Calculated properties

LAK predicts that Fe₄N (#221) (in the ferromagnetic phase) has a density of states within about 0.2 eV of the Fermi level of 0.490 states/eV per atom, a spin polarisation near the Fermi level of -85.35 % and a largest spin moment on one atom of 3.090 μB. Measurements on Fe4N (E2_1 cubic, Pm-3m) find an ordered moment of 2.98 μB (for Fe, 1a site). DFT-PBE predicts that NiFe₅ (#65) ((001) in-plane biaxial strain of +0.75%) has a density of states within about 0.2 eV of the Fermi level of 0.829 states/eV per atom, a spin polarisation near the Fermi level of -55.42 %, a largest spin moment on one atom of 2.665 μB, an energy relative to the unstrained cell of 1.149 meV/atom and a mean in-plane stress, positive in tension of 2.356 GPa. DFT-r2SCAN predicts that CuNi₂Pt (#187) has a density of states within about 0.2 eV of the Fermi level of 0.878 states/eV per atom, a mean Fermi velocity of 3.385 10⁵ m/s, a spin polarisation near the Fermi level of -61.91 % and a largest spin moment on one atom of 0.850 μB. rSCAN predicts that a 2D sheet of FeCdPBr (remark: not the ground state) has a density of states within about 0.2 eV of the Fermi level of 0.171 states/eV per atom, a spin polarisation near the Fermi level of -40.34 % and a largest spin moment on one atom of 2.843 μB. DFT (LDA) predicts that YB₆ (#221) has a density of states within about 0.2 eV of the Fermi level of 0.121 states/eV per atom. DFT-PBEsol predicts that Mo₂W₅Ta (#6) ((010) in-plane biaxial strain of -1%) has a density of states within about 0.2 eV of the Fermi level of 0.456 states/eV per atom, an energy relative to the unstrained cell of 5.055 meV/atom and a mean in-plane stress, positive in tension of -5.109 GPa. rev-vdW-DF2 gives WTiSe2Te2 (P3m1) a density of states within about 0.2 eV of the Fermi level of 0.362 states/eV per atom. vdW-DF gives PbSi₄C₂Ge₃ (#160) a density of states within about 0.2 eV of the Fermi level of 0.226 states/eV per atom.